Simulation summary

Compound & Symmetry & System & Theory & Result \\
\hline
B2 Ru2 Sc1 & Fddd & (011) slab & r2SCAN meta-GGA & E$_{vac}$ − E$_{F}$ 3.47 eV \\
Ce1 Pt8 & I4/mmm & neutral missing Pt atom, Pt-rich & r2SCAN meta-GGA & defect formation energy 0.39 eV \\